## half-Heusler TiPtGe in F-43m, +0.75% [110] uniaxial strain
B1WC results
calculated electronic band gap: 1.77 eV

## MgHg2Cd2S5 in Imm2, on the lattice of MgHg2Zn2S5
SCAN+rVV10 results
calculated electronic band gap: 1.03 eV

## monoclinic Cu<sub>5</sub>In in C2/m
DFT-LDA results
calculated electronic band gap: 0.00 eV

## trigonal GaGeO<sub>3</sub> in P-31m
MVS results
calculated electronic band gap: 3.68 eV

## C49 HfSi<sub>2</sub>, +1.5% (010) biaxial strain
M06-SX results
calculated electronic band gap: 0.00 eV
expt.: unstrained HfSi2 (Cmcm): band gap = 0 eV (metallic, no gap)

## orthorhombic RuPtAgAl<sub>3</sub> in Amm2, fixed RuPtCuAl<sub>3</sub> cell
HSE06 hybrid DFT results
calculated electronic band gap: 0.00 eV

## orthorhombic CoAu<sub>2</sub>CuSn<sub>2</sub> in Immm, -0.75% [100] uniaxial strain
HSE06 hybrid DFT results
remark: not the ground state
calculated electronic band gap: 0.00 eV

## W2NiPt in Pmmm, on the lattice of W2RuPt
HSE06 hybrid DFT results
calculated electronic band gap: 0.00 eV